According to r²SCAN, a (0 1 0)-oriented surface of ordered Cs0.75Na0.25Te [Immm] (t_film = 16.1 Å) has an electron work function of 3.50 eV.